Simulation summary

Q: What does rev-vdW-DF2 give for the band of the O-H stretch of weakly hydrogen-bonded OH bonded to Si (the lower in wavenumber of 2 such; 2 modes per cell) at the reacting site before the step O-H* + SiMe3(NC4H8) → O-SiMe2(NC4H8)* + CH4 on α-cristobalite SiO2(101) surface with 4.9 single silanol groups per nm² (1.6 nm² cell) (remark: not checked against measurements)?
A: The infrared intensity (per cell, field normal to the surface) is 33 km/mol.